monoclinic ordered GeS<sub>0.25</sub>Se<sub>1.75</sub> [#5], (010) biaxial strain, ε = +1%; DFT (PBE); atomic volume: 29.6 A^3/atom
monoclinic silver chromite [#12], (100) biaxial strain, ε = -2%; DFT (PBEsol); d<sub>max</sub> from Ag to its first coordination shell: 2.080 Å; strain perpendicular to the (100) plane: 2.175 %
tetragonal TaMoC<sub>2</sub> [#123], cell parameters taken from ZrTaC<sub>2</sub>; DFT (PBEsol); bulk modulus: 217 GPa
Cd2SSe [R-3m], at 2 GPa; DFT (LDA) (remark: doubtful); density of states within about 0.2 eV of the Fermi energy: 0.166 states/eV per atom
cubic LiW<sub>2</sub>O<sub>6</sub> [#225]; DFT (PBEsol); atomic volume: 12.5 A^3/atom
orthorhombic LiZrNbAu [#25]; RPBE; density of states within about 0.2 eV of the Fermi energy: 0.861 states/eV per atom
orthorhombic CaCdS<sub>2</sub>O<sub>8</sub> [#38], under uniaxial strain of +2.4% in the [100] direction, other dimensions fixed; HSE06@PBE; calculated lowest direct band-gap energy E<sub>dir</sub>: 5.847 eV
tetragonal CdPb<sub>3</sub>Cu<sub>2</sub>O<sub>6</sub> [#99]; DFT (r2SCAN) (remark: doubtful: it includes the strain energy of another functional's geometry); E<sub>form</sub>: -0.97 eV per atom
tetragonal PtPd<sub>2</sub>NiSi<sub>2</sub> [#115]; DFT (PBEsol); E<sub>form</sub>: -0.58 eV per atom
monoclinic Zn<sub>3</sub>S<sub>2</sub>Se [#9], -1.6% [100] uniaxial strain; Stillinger-Weber (force field); atomic volume: 20.9 A^3/atom
arsenopyrite (iron arsenic sulfide); DFT (PBEsol); effective mass of electrons: 2.72 m₀
cubic Ba<sub>2</sub>PbSnO<sub>6</sub> [#225]; RPBE; bulk modulus: 94 GPa
rock-salt scandium nitride [#225], +2.4% [110] uniaxial strain; DFT (PBE); minimum optical phonon frequency ω<sub>min</sub> at the Γ point (imaginary modes negative): 245.5 cm^-1
orthorhombic ordered Sn<sub>0.5</sub>Ge<sub>0.5</sub>N [#46], ε<sub>biax</sub> = +1% in the (001) plane, all other strains zero; PET-OMAD-S+D3(BJ) (machine-learned potential); total energy per atom referenced to zero strain: 2.330 meV atom⁻¹; half-trace of the in-plane stress tensor (compression negative): 2.698 GPa
WMoGeSi3 [Cm], +4.5% uniaxial strain along [100]; PW91; density of states within about 0.2 eV of the Fermi energy: 0.179 states/eV per atom
Ag5Cu2Sn5 [P3m1]; DFT (LDA); atomic volume: 19.3 A^3/atom
trigonal Ga<sub>6</sub>N<sub>5</sub>P [#156]; PET-MAD-S 1.6 (machine-learned potential); E<sub>form</sub>: -0.51 eV per atom
MnFeIrNi5 [Pmm2]; DFT (PBE); density of states within about 0.2 eV of the Fermi energy: 1.055 states/eV per atom; spin polarization around the Fermi energy: 6.38 %; largest atomic spin magnetic moment: 2.968 μ_B
orthorhombic CsPbSnCl<sub>5</sub> [#69]; PBE0; calculated lowest direct band-gap energy E<sub>dir</sub>: 4.801 eV
monoclinic Y<sub>6</sub>TaNbO<sub>14</sub> [#12]; DFT (r2SCAN); hole effective mass m<sub>h</sub>* harmonically averaged over directions: 1.765 m₀
orthorhombic magnesium germanium nitride [#33], +1% [010] uniaxial strain; DFT (PBEsol); hole effective mass m<sub>h</sub>* harmonically averaged over directions: 0.560 m₀; total energy per atom referenced to zero strain: 0.645 meV atom⁻¹; uniaxial stress σ (positive in tension): 1.829 GPa
Ti6NbN7 [R-3m], at 9 GPa; DFT (PBE); change in cell volume: -2.963 %
orthorhombic Ni<sub>2</sub>AuIn<sub>3</sub> [#65]; PET-OMat-S (machine-learned potential); bulk modulus: 95 GPa
γ-CuI [F-43m], +1% biaxial strain in the (111) plane; rSCAN; effective mass of electrons: 0.18 m₀; vs measured: unstrained CuI (F-43m): electron mass 0.3 m_e (from emission band temperature shift, exciton-electron collision emission)